First-principles data

| formula | space group | expt. | theory | remark | energy of formation [eV/atom] |
|---|---|---|---|---|---|
| ScZrRh2 | No. 225 | - | SevenNet-l3i5 (machine-learned potential) | - | -0.9 |
| AgCuCdSiSe4 | No. 82 | - | SCAN+rVV10 | - | -0.4 |
| MgCu2Ga | P4/mmm | - | RPA@r²SCAN | - | -0.1 |
| V3Mo3N4 | No. 99 | - | HSE06 | - | -0.7 |
| Hg2Cd3S2Te3 | No. 160 | - | optB88-vdW | doubtful: it includes the strain energy of another functional's geometry | -0.3 |
| SnSe2 | Fd-3m | SnSe2 (P-3m1): formation enthalpy = -124.7 kJ/mol (298 K) | HSE06 | - | -0.4 |
| SiGeN2O | No. 4 | - | r2SCAN | - | -1.2 |
| Tl2AgBiCl6 | No. 225 | - | PBEsol | - | -0.9 |